Computed values

Calculations on La12Cu6O25 [C2] with r²SCAN yield a shear modulus μ of 65.7 GPa, a Young's modulus of elasticity of 171 GPa, a Poisson's ratio of 0.30, a density of 7.10 g/cc, a bulk modulus (K) of 145 GPa and an A_U of 0.36.